DFT results

- tetragonal NiPdGe (space group P4/nmm): r2SCAN magnetic moment 0.00 μB per atom